{"formula": "Cs2SrZn2S4", "sg": "C2/m", "xc": "GGA-PBEsol", "θD from elastic constants [K]": 226.1}
{"formula": "V6PdPt intermetallic", "sg": "Pm-3", "xc": "OFR2", "density of states within about 0.2 eV of the Fermi energy [states/eV per atom]": 1.446}
{"formula": "PbGe2Si5", "sg": "Pmm2", "case": "under 4 GPa pressure", "xc": "r²SCAN", "maximum first-shell bond length around germanium [angstrom]": 2.388, "relative change in volume ΔV/V0 [%]": -4.618}
{"formula": "Mg2InSbO6", "sg": "R3", "xc": "HSE", "strong-absorption onset (α = 10 μm⁻¹) [eV]": 5.189, "R(589 nm) [%]": 8.425, "refractive index n (λ = 589 nm)": 1.818, "extinction coefficient κ (λ = 589 nm)": 0.000, "refractive index n (λ = 193 nm)": 2.060, "extinction coefficient κ (λ = 193 nm)": 0.325}
{"formula": "samarium iridium boride (SmIr3B)", "sg": "Pm-3m", "case": "(001) in-plane biaxial strain of -0.75%", "xc": "r²SCAN", "density of states within about 0.2 eV of the Fermi energy [states/eV per atom]": 1.651, "spin polarisation in the vicinity of the Fermi level [%]": 69.38, "largest local magnetic moment (spin contribution) [μ_B]": 5.044, "strain energy per atom [meV/atom]": 2.474, "half-trace of the in-plane stress tensor (compression negative) [GPa]": -3.593}
{"formula": "Ti8SnGeN4O2", "sg": "Imm2", "case": "(001) in-plane biaxial strain of -3.6%", "xc": "BEEF-vdW", "density of states within about 0.4 eV of the Fermi energy [states/eV per atom]": 0.501}
{"formula": "calcium cadmium copper oxide (CaCdCu4O6)", "sg": "Pmm2", "case": "+1% biaxial strain parallel to (001), zero out-of-plane strain", "xc": "GGA-PBEsol", "calculated E_gap [eV]": 0.00}
{"formula": "BaSrCaFeSe6", "sg": "P42/mmc", "xc": "HSE", "magnetic moment per atom [μ_B/atom]": 0.21}
{"formula": "SC16 GaAs", "case": "(001) in-plane biaxial strain of +2.4%", "xc": "r²SCAN", "strain energy per atom [meV/atom]": 10.73, "half-trace of the in-plane stress tensor (compression negative) [GPa]": 3.317}
{"formula": "Zr3Ti3Ga2", "sg": "P-6m2", "xc": "MACE-MPA-0 (machine-learned potential)", "E_form [eV atom⁻¹]": -0.28}
{"formula": "Li3In intermetallic", "sg": "I4/mmm", "case": "constrained to the Pd3In lattice", "xc": "rev-vdW-DF2", "density of states within about 0.2 eV of the Fermi energy [states/eV per atom]": 0.364, "average Fermi velocity [10⁵ m/s]": 8.584, "elastic modulus C11 [GPa]": 40.51, "elastic modulus C12 [GPa]": 41.60, "elastic modulus C13 [GPa]": 40.75, "elastic modulus C33 [GPa]": 33.56}
{"formula": "CrPd2 intermetallic", "sg": "Fmmm", "xc": "SevenNet-0 (machine-learned potential)", "Voigt–Reuss–Hill shear modulus [GPa]": 53.59, "E_VRH [GPa]": 148.3, "highest Γ-point phonon frequency of the simulation cell [1/cm]": 240.8, "ν_VRH": 0.384, "longitudinal sound velocity vl (polycrystalline) [km/s]": 5.235, "isotropic aggregate VS [km/s]": 2.273}